According to PBEsol on rescaled r²SCAN geometries, brittle cleavage along a (111) sheet of Y solutes occupying Ir lattice sites in Ir (space group Fm3̄m) (3.91 Y atoms/nm² (1 per 4 primitive surface cells), charge-neutral supercell, cleaved between atomic layers 2.22 Å apart) (remark: not checked against measurements) has a relaxed work of separation (both faces together) of 4.19 J/m².

At the r2SCAN level, brittle cleavage along a (0001) sheet of Co solutes occupying Ru lattice sites in Ru (space group P6₃/mmc) (Co areal density 15.79 nm⁻², i.e. 1 per 2D primitive cell, uncharged cell, interlayer spacing 2.13 Å at the cut) (remark: not checked against measurements) shows a relaxed work of separation (both faces together) of 4.76 J/m².